Calculated properties

- VS2 in P-3m1, sheet, 4 layers: LDA cleavage energy 0.31 J/m2
- MoWSTe3 in P3m1, P_S, 1 of 4 replaced: PET-OMat-S (machine-learned potential) (remark: doubtful: it includes the strain energy of another functional's geometry) energy of substitution 1.12 eV